Simulation summary

- monoclinic B5CSi4Ti10 (space group Pm): DFT (LDA) (remark: doubtful: it includes the strain energy of another functional's geometry) enthalpy of mixing ΔH_mix from the R-3m end members Ti5C3Si2 and Ti5B3Si2 -0.030 meV/atom
- Ti10BC5Si4 (space group P2/m): r²SCAN+D3(BJ)-ATM (remark: doubtful: it includes the strain energy of another functional's geometry) enthalpy of mixing ΔH_mix from the R-3m end members Ti5C3Si2 and Ti5B3Si2 -6.948 meV/atom
- monoclinic B3C3Si4Ti10 (space group P2/m): DFT (LDA) (remark: doubtful: it includes the strain energy of another functional's geometry) enthalpy of mixing ΔH_mix from the R-3m end members Ti5C3Si2 and Ti5B3Si2 -7.125 meV/atom